{"formula": "vacuum-separated HfO2 (110) slab containing 8 cation layers and constructed from the monoclinic structure (space group P21/c)", "case": "H2O coverage of 4 per 38 Å² on each side", "xc": "r2SCAN on r2SCAN+rVV10 geometries", "remark": "the same calculation in r2SCAN+rVV10 missed its lab check", "E_surf (mean of both faces, relative to the crystal and free H2O at 0 K) [J/m^2]": -0.65, "average adsorption energy E_ads per H2O molecule, referenced to the clean slab (negative if favourable) [eV]": -1.364}
{"formula": "vacuum-separated ZrO2 (011) slab containing 8 cation layers and constructed from the monoclinic structure (space group P21/c)", "case": "HCl coverage of 1 per 38 Å² on each side", "xc": "r2SCAN+rVV10", "remark": "not checked against measurements", "E_surf (mean of both faces, relative to the crystal and free HCl at 0 K) [J/m^2]": 0.64, "formation energy relative to monoclinic P21/c bulk and gas-phase HCl at 0 K [meV per cation]": 187.9, "average adsorption energy E_ads per HCl molecule, referenced to the clean slab (negative if favourable) [eV]": -2.762}